Calculated properties

Task: estimate the DFT-r2SCAN result for the (0001) surface of LiSiB in P63mc (remark: may be polar).
Answer: surface energy 1.62 J/m2

Task: estimate the DFT-r2SCAN result for the (10-11) surface of V8Ga in R-3.
Answer: surface energy 2.39 J/m2

Task: estimate the DFT-r2SCAN result for a (112)-oriented surface of MoZnAl2 in I-4m2.
Answer: surface energy 1.94 J/m2

Q: What does DFT-r2SCAN give for a (100)-oriented surface of Be2GeSiN4 in I-4?
A: The surface energy is 3.80 J/m2.

Task: estimate the DFT-r2SCAN result for a (001)-oriented surface of K2GeOS2 in C2/m.
Answer: surface energy 0.22 J/m2

Q: What does DFT-r2SCAN give for the (107) surface of Th3Al2C2 in I4/mmm?
A: The surface energy is 1.32 J/m2.

Task: estimate the DFT-r2SCAN result for a (100)-oriented surface of Dy4NiIn in F-43m (spin polarisation off).
Answer: surface energy 1.24 J/m2

Q: What does r2SCAN+rVV10 give for a (010)-oriented surface of SbF3 (Swarts reagent) in Ama2?
A: The surface energy is 0.28 J/m2.

Q: What does DFT-PBEsol give for a (001)-oriented surface of Ni3Sn4 in C2/m (spin polarisation off)?
A: The surface energy is 1.08 J/m2.

Task: estimate the DFT-r2SCAN result for the (100) surface of Hf5Co in Cmcm (no spin).
Answer: surface energy 2.04 J/m2

Q: What does r2SCAN+rVV10 give for a (010)-oriented surface of HgZn2Te3 in Cc?
A: The surface energy is 0.35 J/m2.

Q: What does DFT-r2SCAN give for a (101)-oriented surface of CaFe6Ga6 in Immm?
A: The surface energy is 1.48 J/m2.

Task: estimate the DFT-r2SCAN result for a (11-26)-oriented surface of LaMg2Ni9 in R-3m.
Answer: surface energy 1.74 J/m2

Task: estimate the DFT-r2SCAN result for a (100)-oriented surface of CaMgNi4 in F-43m.
Answer: surface energy 1.55 J/m2

Task: estimate the DFT-PBEsol result for the (111) surface of Nb3Mn3C in Fd-3m.
Answer: surface energy 2.86 J/m2

Task: estimate the r2SCAN+U result for a (101)-oriented surface of sarcopside-type trinickel bis(orthophosphate) in P21/c.
Answer: surface energy 0.78 J/m2

Q: What does r2SCAN+rVV10 give for a (101)-oriented surface of tetragonal sodium tetrathiophosphate (alternate slab termination) (remark: may be polar)?
A: The surface energy is 0.69 J/m2.

Q: What does r2SCAN+rVV10 give for a (114)-oriented surface of CuHgTe2 in I-42d?
A: The surface energy is 0.42 J/m2.

Q: What does DFT-r2SCAN give for a (100)-oriented surface of Cu4Mo5O17 in P-1?
A: The surface energy is 0.36 J/m2.

Q: What does DFT-r2SCAN give for a (111)-oriented surface of LiTl2GaF6 in Fm-3m?
A: The surface energy is 0.25 J/m2.

Q: What does DFT-r2SCAN give for a (001)-oriented surface of ordered Hf0.8Ti0.2C in I4/m?
A: The surface energy is 1.82 J/m2.

Task: estimate the DFT-r2SCAN result for a (310)-oriented surface of ordered Mg0.25Zn0.75O in Pm-3m.
Answer: surface energy 1.24 J/m2

Task: estimate the DFT-r2SCAN result for a (001)-oriented surface of triclinic DCPA in P1.
Answer: surface energy 0.50 J/m2

Task: estimate the DFT-r2SCAN result for a (111)-oriented surface of Hg4SiS6 in Cc (remark: perhaps lowered by a distortion).
Answer: surface energy 0.26 J/m2

Task: estimate the DFT-r2SCAN result for a (10-11)-oriented surface of AlB2-type thorium disilicide.
Answer: surface energy 0.97 J/m2

Task: estimate the DFT-r2SCAN result for a (111)-oriented surface of Ba2Cu2O3 in C2/m.
Answer: surface energy 0.39 J/m2

Task: estimate the DFT-r2SCAN result for a (311)-oriented surface of Ni2AlO4 in Fd-3m.
Answer: surface energy 1.59 J/m2

Task: estimate the DFT-r2SCAN result for the (310) surface of thiospinel CuTi2S4 in Fd-3m.
Answer: surface energy 0.69 J/m2

Task: estimate the DFT-r2SCAN result for a (001)-oriented surface of ThRuSi2 in P21/m.
Answer: surface energy 1.45 J/m2

Q: What does DFT-r2SCAN give for the (112) surface of Li2CdGeS4 in I-4?
A: The surface energy is 0.58 J/m2.

Q: What does DFT-r2SCAN give for the (105) surface of CaCu6As4 in I4/mmm?
A: The surface energy is 0.46 J/m2.

Task: estimate the r2SCAN+rVV10 result for the (10-1) surface of C4N4S3 in P21/m.
Answer: surface energy 0.14 J/m2